[PBEsol on r2SCAN+rVV10 geometries] rock-salt MgO with 4 Be for Mg in 16 formula units, one quasi-random cell, (001) film at -1% biaxial strain, space group P1, pseudocubic axes a ≤ b (remark: not checked against measurements): average beryllium Born charge along a = 1.88 e, mean Born effective charge Z*bb of Be = 1.89 e, mean beryllium Born dynamical charge along c = 1.82 e, average magnesium Born charge along a = 1.96 e, mean Born effective charge Z*bb of Mg = 1.97 e, mean magnesium Born dynamical charge along c = 1.99 e
[PBEsol on r2SCAN+rVV10 geometries] Be-doped rock-salt MgO (4 Be replacing Mg in 16 formula units), one quasi-random cell, (001) film clamped to the lattice of VN, space group P1, pseudocubic axes a ≤ b (remark: not checked against measurements): average beryllium Born charge along a = 1.89 e, mean Born effective charge Z*bb of Be = 1.90 e, mean beryllium Born dynamical charge along c = 1.82 e, average magnesium Born charge along a = 1.96 e, mean Born effective charge Z*bb of Mg = 1.96 e, mean magnesium Born dynamical charge along c = 1.99 e